Calculations on AgGe2InO6 (C2/c, No. 15) with r²SCAN yield a compression modulus of 99 GPa.